We ran r2SCAN+rVV10 on Bi$_2$AuSe$_2$ (P2$_1$/m) and found that its unscreened plasma energy of free electrons is 2.25 eV, its least unscreened plasma energy over polarisations is 1.35 eV, its lowest plasmon is 15.38 eV, its sunlight absorbed by an opaque piece is 49 %, its daylight through a 10 nm film is 19 % and its width of hyperbolic range is 0.19 eV.
When KLuMo$_2$O$_8$ (Pbcn) is calculated with r2SCAN, the mean Bader charge (K) is 0.90 e, the mean Bader charge (Lu) is 2.30 e, the mean Bader charge (Mo) is 2.75 e and the mean Bader charge (O) is -1.09 e.
When Bi$_5$MnFe$_4$O$_{15}$ (P1) is calculated with HSE06, the calculated band gap is 2.69 eV.
We ran r2SCAN on La3Ir2Ga2 (Pbcm) and found that its mean Bader basin volume (La) is 23.2 Å³, its mean Bader basin volume (Ir) is 26.2 Å³ and its mean Bader basin volume (Ga) is 21.4 Å³.